Simulation summary

We ran DD-r2SCAN on a titanium–carbon defect pair ($\mathrm{Ti_{Hf}}$–$\mathrm{C_{O}}$) in HfO$_{2}$ [Pca2$_{1}$] (lowest-energy configuration for each charge state) (remark: the pair may not be bound; the supercell may bias an open shell's anisotropy; not checked against measurements) and found that its slope of the formation energy with tensile biaxial strain in the (001) plane (charge -3, Fermi level at the valence band top) is -191 meV/% and its slope of the formation energy with tensile strain under uniaxial stress along [100] (charge -3, Fermi level at the valence band top) is -5 meV/%. We ran DD-r2SCAN on Hf on Al's site in alpha-Al2O3 [R-3c] (in its lowest form at each charge) (remark: the supercell may bias an open shell's anisotropy; not checked against measurements) and found that its slope of the formation energy with tensile biaxial strain in the (001) plane (charge 0) is -399 meV/% and its slope of the formation energy with tensile strain under uniaxial stress along [100] (charge 0) is -141 meV/%. When a copper–carbon defect pair ($\mathrm{Cu_{i}}$–$\mathrm{C_{Si}}$) in alpha-quartz SiO$_{2}$ (lowest-energy configuration for each charge state) is calculated with HSEsol (remark: the supercell may bias an open shell's anisotropy; not checked against measurements), the slope of the formation energy with tensile biaxial strain in the (001) plane (charge +2, Fermi level at the valence band top) is 37 meV/%, the slope of the formation energy with tensile strain under uniaxial stress along [100] (charge +2, Fermi level at the valence band top, minimum over orientations) is -9 meV/% and the slope of the formation energy with tensile strain under uniaxial stress along [100] (charge +2, Fermi level at the valence band top, maximum over orientations) is 40 meV/%. When antisite nitrogen on the silicon sublattice in beta-Si$_{3}$N$_{4}$ (lowest-energy configuration for each charge state) is calculated with DD-r2SCAN (remark: the supercell may bias an open shell's anisotropy; not checked against measurements), the slope of the formation energy with tensile biaxial strain in the (001) plane (charge 0) is 274 meV/%, the slope of the formation energy with tensile strain under uniaxial stress along [100] (charge 0, minimum over orientations) is 51 meV/% and the slope of the formation energy with tensile strain under uniaxial stress along [100] (charge 0, maximum over orientations) is 134 meV/%. When B on Si's site in Si2N2O [Cmc21] (in its lowest form at each charge) is calculated with r2SCAN meta-GGA (remark: the supercell may bias an open shell's anisotropy; not checked against measurements), the slope of the formation energy with tensile biaxial strain in the (001) plane (charge +1, Fermi level at the valence band top) is 201 meV/% and the slope of the formation energy with tensile strain under uniaxial stress along [100] (charge +1, Fermi level at the valence band top) is 85 meV/%. When a vacancy–silicon defect pair ($\mathrm{V_{O}}$–$\mathrm{Si_{In}}$) in cubic In$_{2}$O$_{3}$ (lowest-energy configuration for each charge state) is calculated with HSE06 hybrid DFT (remark: not checked against measurements), the slope of the formation energy with tensile biaxial strain in the (001) plane (charge +3, Fermi level at the valence band top, minimum over orientations) is -1 meV/%, the slope of the formation energy with tensile biaxial strain in the (001) plane (charge +3, Fermi level at the valence band top, maximum over orientations) is 61 meV/%, the slope of the formation energy with tensile strain under uniaxial stress along [110] (charge +3, Fermi level at the valence band top, minimum over orientations) is -58 meV/% and the slope of the formation energy with tensile strain under uniaxial stress along [110] (charge +3, Fermi level at the valence band top, maximum over orientations) is 87 meV/%. We ran DD-r2SCAN on a tantalum dopant on a gallium site in beta-Ga$_{2}$O$_{3}$ [C2/m] (lowest-energy configuration for each charge state) (remark: the supercell may bias an open shell's anisotropy; not checked against measurements) and found that its slope of the formation energy with tensile biaxial strain in the (001) plane (charge +1, Fermi level at the valence band top) is -129 meV/% and its slope of the formation energy with tensile strain under uniaxial stress along [100] (charge +1, Fermi level at the valence band top) is -3 meV/%. When F on O's site next to N on O's site in cubic Y2O3 [Ia-3] (in its lowest form at each charge) is calculated with r2SCAN meta-GGA (remark: the pair may not be bound; the supercell may bias an open shell's anisotropy; not checked against measurements), the slope of the formation energy with tensile biaxial strain in the (001) plane (charge +3, Fermi level at the valence band top, minimum over orientations) is -125 meV/%, the slope of the formation energy with tensile biaxial strain in the (001) plane (charge +3, Fermi level at the valence band top, maximum over orientations) is 30 meV/%, the slope of the formation energy with tensile strain under uniaxial stress along [110] (charge +3, Fermi level at the valence band top, minimum over orientations) is -60 meV/% and the slope of the formation energy with tensile strain under uniaxial stress along [110] (charge +3, Fermi level at the valence band top, maximum over orientations) is 45 meV/%. We ran DD-r2SCAN on a nitrogen–lithium defect pair ($\mathrm{N_{O}}$–$\mathrm{Li_{Zn}}$) in ZnGaInO$_{4}$ [P2/m] (cations ordered, energetically most favourable configuration at each charge) (remark: the supercell may bias an open shell's anisotropy; not checked against measurements) and found that its slope of the formation energy with tensile biaxial strain in the (001) plane (charge +3, Fermi level at the valence band top) is -16 meV/% and its slope of the formation energy with tensile strain under uniaxial stress along [100] (charge +3, Fermi level at the valence band top) is -54 meV/%. When a tantalum dopant on a hafnium site in ZrHfO$_{4}$ [Pc] (alloy with ordered site occupancies, energetically preferred defect structure taken separately for each charge) is calculated with r2SCAN meta-GGA (remark: the supercell may bias an open shell's anisotropy; not checked against measurements), the slope of the formation energy with tensile biaxial strain in the (001) plane (charge -1, Fermi level at the valence band top) is -2 meV/% and the slope of the formation energy with tensile strain under uniaxial stress along [100] (charge -1, Fermi level at the valence band top) is 32 meV/%. We ran DD-r2SCAN on Hf on Mg's site in MgO [Fm-3m] (in its lowest form at each charge) (remark: the supercell may bias an open shell's anisotropy; not checked against measurements) and found that its slope of the formation energy with tensile biaxial strain in the (001) plane (charge 0, minimum over orientations) is -167 meV/%, its slope of the formation energy with tensile biaxial strain in the (001) plane (charge 0, maximum over orientations) is -146 meV/%, its slope of the formation energy with tensile strain under uniaxial stress along [110] (charge 0, minimum over orientations) is -111 meV/% and its slope of the formation energy with tensile strain under uniaxial stress along [110] (charge 0, maximum over orientations) is -46 meV/%. When a titanium dopant on a tin site in rutile SnO$_{2}$ (lowest-energy configuration for each charge state) is calculated with HSEsol (remark: the supercell may bias an open shell's anisotropy; not checked against measurements), the slope of the formation energy with tensile biaxial strain in the (001) plane (charge +1, Fermi level at the valence band top) is 46 meV/% and the slope of the formation energy with tensile strain under uniaxial stress along [100] (charge +1, Fermi level at the valence band top) is 9 meV/%.